compound & symmetry & case & functional & remark & result \\
\hline
InSeO3Cl & P21/m & - & B1WC & - & calculated direct gap Eg,dir 4.205 eV \\
MgCdHg2Se4 & R3m & - & GGA-PBEsol & - & ΔEf -0.54 eV/atom \\
ZrNiGe2 & P4/nmm & - & MACE-MPA-0 (machine-learned potential) & - & ΔEf -0.59 eV/atom \\
In4Al3Sb7 & R3m & +3% isotropic strain within the (0001) plane & HSE06 & - & unit cell dimension a 4.649 Å; unit-cell edge length c 76.30 Å; mass per unit volume 4.857 g/cm^3; mean nearest-neighbour (NN) spacing 2.764 Å; shortest In–X distance (X in the first shell) 2.831 Å; distance from In to its farthest first-shell neighbor 2.843 Å \\
Li3NbO4 & I-42m & - & GGA-PBEsol & without LO-TO splitting & ω_max(Γ) 807 1/cm \\
TiRuRhAl & F-43m & +2.4% biaxial strain in the (110) plane & r²SCAN & - & mass per unit volume 8.105 g/cm^3; mean nearest-neighbour (NN) spacing 2.610 Å; shortest Ti–X distance (X in the first shell) 2.609 Å; distance from Ti to its farthest first-shell neighbor 2.687 Å; relative change in the (110) interplanar spacing -1.666 % \\
CaZrSeO6 & P312 & - & GGA-PBEsol & - & arithmetic mean of the Voigt and Reuss shear moduli 48.02 GPa; E_VRH 125.0 GPa; C11 237.9 GPa; C12 126.0 GPa; C13 53.24 GPa \\
LuGeNO2 & Imma & - & GGA-PBEsol & - & me* 0.79 m0 \\
GeCl3F3Si & C2/m & at 3 GPa & r²SCAN+D3(BJ) & - & reciprocal of the direction-averaged inverse hole effective mass 1.331 m0 \\
K2TlBr3 & Immm & - & GGA-PBEsol & - & static relative permittivity 9.5 \\
Rh2AgGe & Pm-3m & - & SCAN+rVV10 & doubtful: it includes the strain energy of another functional's geometry & ΔEf -0.23 eV/atom \\
MnFe6Ge6 & Immm & - & r²SCAN & - & calculated energy gap 0.00 eV \\
InGa6P3As4 & R3m & - & BEEF-vdW & doubtful: it includes the strain energy of another functional's geometry & ΔEf -0.33 eV/atom \\
C15 CaNi2 & - & - & GGA-PBEsol & - & Hill-averaged Poisson ratio 0.301; speed of sound (longitudinal, polycrystalline) 5.350 km s⁻¹; transverse elastic wave velocity in the polycrystal 2.854 km s⁻¹; Debye temperature ΘD from the average sound velocity 387.4 K \\
Cd3ZnSeTe3 & P3m1 & - & evGW0@r²SCAN & - & calculated energy gap 1.54 eV \\
K2H4FeS2O10 & P-1 & - & PBEsol+DMFT & - & largest paramagnetic-state d-shell local moment at long times 3.871 Bohr magnetons; largest instantaneous d-electron local moment 3.887 Bohr magnetons \\
InGaAl8As4Bi6 & Pm & - & r²SCAN & - & atomic volume 28.8 Å³ per atom \\
Nb4V2Mo3 & P-3m1 & - & r²SCAN & - & atomic volume 16.1 Å³ per atom \\
Ti2PtCuAl2 & P-6m2 & -1.6% uniaxial strain along [1-100] & r²SCAN & - & ⟨ε⊥⟩ 0.568 % \\
Rh3NiGa2 & P-3m1 & -3% uniaxial deformation along [1-100] & r²SCAN & - & atomic volume 13.1 Å³ per atom \\
Ni3Mo2Al & P4/mmm & - & GGA-PBEsol & - & bulk modulus B0 229 GPa \\
NbCo4Pt & F-43m & - & LDA & - & lowest optical-branch frequency at the BZ center (negative for an imaginary mode) 83.05 1/cm \\
Li2ZnBr2I2 & P1 & +2% uniaxial strain along [010] & HSE06 & - & calculated direct gap Eg,dir 4.545 eV; reciprocal of the direction-averaged inverse hole effective mass 1.253 m0; strain energy Es 0.424 meV/atom; uniaxial stress (+ tensile, − compressive) 0.215 GPa \\
BaCaPH & P63mc & - & MACE-MPA-0 (machine-learned potential) & - & arithmetic mean of the Voigt and Reuss shear moduli 20.44 GPa; E_VRH 51.98 GPa; C11 70.02 GPa; C12 33.25 GPa; C13 25.55 GPa; C33 44.38 GPa \\